Simulation summary

At the DFT (LDA) level, cubic NaSn3 (Pm-3m) (-1.2% strain applied along the [001] axis) shows a cell volume per atom of 24.9 A^3/atom.
According to DFT (PBEsol), tetragonal O6Pb2SnTi (P4mm) has a calculated minimum direct energy gap of 1.996 eV.
According to rSCAN, zinc aluminate spinel has a CBM effective mass of 0.37 mₑ.
Experimentally, BaTiO3 (Pm-3m) has a band gap of 3.41 eV (thermal gap from high-temperature equilibrium conductivity (above 600 C), conductivity minimum vs PO2). According to hybrid DFT (HSE06), cubic barium metatitanate (Pm-3m) has a calculated VBM–CBM gap of 3.15 eV.
According to HSE06@PBE, monoclinic Bi2S3Sb2Te3 (Cm) has a calculated VBM–CBM gap of 0.95 eV.
At the DFT (r2SCAN) level, rhombohedral CdHgS5Zn3 (R3m) (+1.6% biaxial strain parallel to (0001)) shows a calculated minimum direct energy gap of 1.181 eV.
According to DFT (LDA), rhombohedral Al4CoNiRu2 (R-3m) has a cell volume per atom of 12.1 A^3/atom.
At the MACE-MPA-0 (machine-learned potential) level, tetragonal niobium(IV) oxide (I41/a) (-0.75% biaxial strain parallel to (001)) shows a cell volume per atom of 12.1 A^3/atom.
At the DFT (PBE) level, trigonal Cd6S3SeTe2 (P3m1) shows a ΔE_f of -0.53 eV per atom.
According to r2SCAN+D3(BJ), KBiSn2O6 (C2/m) has a CBM effective mass of 0.42 mₑ.
At the DFT (PBEsol) level, rhombohedral Co3PtSi4 (R3) shows a cell volume per atom of 11.5 A^3/atom.
At the DFT (PBEsol) level, orthorhombic O4TiV (Cmmm) shows a DOS within ~0.2 eV of E_F of 0.461 states/eV per atom, a spin polarisation of the electronic states near the Fermi level of 97.37 % and a maximum spin magnetic moment on a single atom of 0.735 μ_B.
According to DFT (PBEsol), hexagonal Ga3N8V3 (P-6) (+1% biaxial strain parallel to (0001)) has a cell volume per atom of 13.0 A^3/atom.
At the SevenNet-0 (machine-learned potential) level, monoclinic AlGa2P3 (Cc) (+2.25% strain applied along the [001] axis) shows a cell volume per atom of 21.0 A^3/atom.
According to DFT (PBEsol), KBiTi2O6 (P4/mmm) (on the lattice of KBiHf2O6) (remark: doubtful) has a directional harmonic mean hole mass ⟨1/m_h*⟩⁻¹ of 1.698 mₑ.
At the DFT (PBE) level, tetragonal AsBiCa4O (I4mm) shows a cell volume per atom of 25.3 A^3/atom.
At the DFT (PBEsol) level, orthorhombic N5Nb4Zr (Immm) shows a ΔE_f of -1.37 eV per atom.
In the lab, Ni (bcc, Im-3m) shows a saturation moment per atom of 0.52 μB (film, grown on GaAs(100), thickness up to 3.5 nm). According to DFT (PBEsol), Ni (Im-3m) has a net spin moment of 0.50 Bohr magnetons per atom.
According to GFN1-xTB (tight binding), orthorhombic As2Ga4PSb (Amm2) has a G_VRH of 28.89 GPa and a Young's modulus (Voigt–Reuss–Hill average) of 74.50 GPa.
According to DFT (PBEsol), rhombohedral HgPbSeTe (R3m) has a mass density of 9.218 g/cm3, an avg. NN distance r_NN of 2.963 angstrom, a cell length a of 4.306 angstrom, a cell parameter along the c axis of 20.68 angstrom and a Hg-site bond length averaged over the 6 nearest neighbours of 2.957 angstrom.
At the MACE-MPA-0 (machine-learned potential) level, MgGeN2 (P3m1) (-2% biaxial strain in the (0001) plane) shows a strain-induced change in total energy of 8.922 meV per atom and a mean in-plane stress (negative in compression) of -5.877 GPa.
According to DFT (PBE), trigonal GeO8Si2Sn (P3) (+0.8% biaxial strain parallel to (0001)) has a calculated VBM–CBM gap of 3.24 eV.
According to MACE-MPA-0 (machine-learned potential), trigonal FeNiTe2 (P-3m1) has a cell volume per atom of 18.7 A^3/atom.
At the revTPSS level, rhombohedral Pb4SeSnTe4 (R3m) shows a ΔE_f of -0.41 eV per atom.